DFT results

Within r2SCAN+rVV10, tetragonal TaO₂ (100) on an α2-Ti₃Al (0001) substrate is found to have a work of interfacial separation of 3.47 J/m^2, a minimum distance across the interface d_min of 2.01 Å and a junction contact potential of -0.0715 eV. Within r2SCAN+rVV10, trigonal SrMg₂N₂ (0001) on a rhombohedral MgPSe₃ (0001) substrate is found to have a work of interfacial separation of 0.471 J/m^2, a minimum distance across the interface d_min of 2.85 Å and an interface dipole (ID) of -0.430 eV. Pb (111)/C-terminated ζ-Fe2N-structured W₂C (110) was studied in r2SCAN+rVV10, where its work of separation (WoS) equals 1.48 J/m^2, its effective work of adhesion min(W_sep, 2γ_metal) equals 0.931 J/m^2, its equilibrium contact angle equals 0 ° and its vertical distance across the interface equals 2.28 Å. In0.1875Al0.25Ga0.5625As/Al0.75Ga0.25As0.125P0.875 on GaAs(001) was studied in HSE06 + spin-orbit coupling, where its band offset CBM(Al₀.₇₅Ga₀.₂₅As₀.₁₂₅P₀.₈₇₅) − CBM(In₀.₁₈₇₅Al₀.₂₅Ga₀.₅₆₂₅As) equals -0.220 eV, its band offset VBM(In₀.₁₈₇₅Al₀.₂₅Ga₀.₅₆₂₅As) − VBM(Al₀.₇₅Ga₀.₂₅As₀.₁₂₅P₀.₈₇₅) equals 0.631 eV, its calculated energy gap of In₀.₁₈₇₅Al₀.₂₅Ga₀.₅₆₂₅As equals 1.43 eV and its calculated energy gap of Al₀.₇₅Ga₀.₂₅As₀.₁₂₅P₀.₈₇₅ equals 1.84 eV. Zr₅NbC₃ (C2/m, monoclinic) was studied in r²SCAN, where its bulk modulus equals 174 GPa. Within r2SCAN+rVV10, D03 Fe₃Al (111) on a hexagonal MoS₂ (0001) substrate (remark: this method failed a lab check: work of separation) is found to have a work of interfacial separation of 1.40 J/m^2. Within r2SCAN+rVV10, cubic ThN (100) on a hexagonal InN (101̄0) substrate (remark: this method failed a lab check: work of separation) is found to have a work of interfacial separation of 2.68 J/m^2. cubic ScF₃ (110) on an antifluorite K₂Te (110) substrate was studied in r2SCAN+rVV10, where its work of interfacial separation equals 0.750 J/m^2, its minimum distance across the interface d_min equals 2.60 Å and its interface dipole (ID) equals 2.35 eV. Within r2SCAN+rVV10 with HSE06 band edges, a monoclinic XeF₃ (010)/tetragonal BaTiO₃ (100) stack is found to have a band offset VBM(XeF₃) − VBM(BaTiO₃) of -1.27 eV and a band offset CBM(XeF₃) − CBM(BaTiO₃) of -0.326 eV. L10 MnPt (110) on a tetragonal PtS (100) substrate was studied in r2SCAN+rVV10, where its minimum distance across the interface d_min equals 2.47 Å and its interface dipole (ID) equals 0.0234 eV. Within r2SCAN+rVV10, perovskite GdScO₃ (110) on a palmierite-type Sr₃V₂O₈ (0001) substrate is found to have a work of interfacial separation of 1.67 J/m^2, a minimum distance across the interface d_min of 2.31 Å and an interface dipole (ID) of 1.99 eV. Within r2SCAN+rVV10, orthorhombic TiSi (001) on a rhombohedral LaCuO₂ (011̄2) substrate (remark: this method failed a lab check: work of separation) is found to have a work of interfacial separation of 1.99 J/m^2. Within r2SCAN+rVV10, orthorhombic Co₂Si (001) on a fcc Au (110) substrate, coincidence cell 2 is found to have a work of interfacial separation of 2.87 J/m^2, a minimum distance across the interface d_min of 2.38 Å and a junction contact potential of -0.344 eV. Within r2SCAN+rVV10 with HSE06 band edges, an orthorhombic YF₃ (010)/α-BaCu₂S₂ (100) stack is found to have a band offset VBM(YF₃) − VBM(BaCu₂S₂) of -7.24 eV and a band offset CBM(YF₃) − CBM(BaCu₂S₂) of 1.04 eV. Within r2SCAN+rVV10, monoclinic SrNb₂O₆ (010) on a monoclinic ZrSe₃ (001) substrate is found to have a work of interfacial separation of 0.346 J/m^2, a minimum distance across the interface d_min of 3.04 Å and an interface dipole (ID) of 0.0894 eV. Within r2SCAN+rVV10 with HSE06 band edges, a cubic ZrO₂ (111)/cubic Cs₂SnCl₆ (111) stack is found to have a band offset VBM(ZrO₂) − VBM(Cs₂SnCl₆) of 0.754 eV and a band offset CBM(ZrO₂) − CBM(Cs₂SnCl₆) of 1.83 eV. tetragonal Sn (110) on a fcc Al (111) substrate, coincidence cell 3 was studied in r2SCAN+rVV10, where its work of interfacial separation equals 1.41 J/m^2, its minimum distance across the interface d_min equals 2.74 Å and its junction contact potential equals 0.416 eV. Within r2SCAN+rVV10, hexagonal NbSe₂ (0001) on a rock-salt PbPo (111) substrate is found to have a minimum distance across the interface d_min of 3.03 Å and an interface dipole (ID) of 1.45 eV. P-3m1 Tm2O2S(0001) on C2/c Y2SiO5(20-1) was studied in r2SCAN+rVV10, where its work of interfacial separation equals 1.53 J/m^2, its minimum distance across the interface d_min equals 1.77 Å and its interface dipole (ID) equals -0.287 eV. cubic MgTe₂ (110) on a cubic SrTiO₃ (110) substrate was studied in r2SCAN+rVV10, where its work of interfacial separation equals 0.948 J/m^2, its minimum distance across the interface d_min equals 1.96 Å and its interface dipole (ID) equals 1.04 eV. Within r2SCAN+rVV10, Im-3m V(110) on Fm-3m Rb2SnCl6(111), fit 3 is found to have a minimum distance across the interface d_min of 2.37 Å and an interface dipole (ID) of 1.64 eV. Within r2SCAN+rVV10, cubic BaSnO₃ (100) on a monoclinic Ga₂O₃ (100) substrate is found to have a work of interfacial separation of 2.17 J/m^2, a minimum distance across the interface d_min of 1.97 Å and an interface dipole (ID) of -0.692 eV. Within r2SCAN+rVV10, tetragonal Ta₂Ni (211) on a fluorite CaF₂ (111) substrate is found to have a minimum distance across the interface d_min of 2.10 Å and an interface dipole (ID) of 1.53 eV. rock-salt LuN (100) on a cubic C (100) substrate, coincidence cell 3 was studied in r2SCAN+rVV10, where its work of interfacial separation equals 0.877 J/m^2, its minimum distance across the interface d_min equals 2.59 Å and its interface dipole (ID) equals -1.84 eV.